- Al3Ga2NP4 (Cm), -0.5% biaxial strain parallel to (100): GGA-PBEsol (remark: doubtful) mh* (harmonic average over directions) 0.308 m₀